Calculated properties

cubic Ta (Im-3m, No. 229), in hydrostatic tension / r²SCAN (remark: past the first instability in r2SCAN) / relative volume change at 8% mean linear strain: 26.0 % / relative volume change at 10% mean linear strain: 33.1 % / relative volume change at 12% mean linear strain: 40.5 % / relative volume change at 14% mean linear strain: 48.2 % / relative volume change at 16% mean linear strain: 56.1 % / relative volume change at 18% mean linear strain: 64.3 %
diamond cubic Si (Fd-3m, No. 227), Sc interstitial, in its lowest form at each charge / r²SCAN (remark: the spin is unsure) / P_min (q = +1, EF at VBM), lowest principal value of the elastic dipole tensor Pij (P > 0 for expansion): 7.8 eV / median eigenvalue of Pij for q = +1 and EF = Ev (positive = lattice expansion): 7.8 eV / largest principal elastic dipole component, q = +1, Fermi level referenced to and set at the VBM (positive sign for lattice dilation): 9.6 eV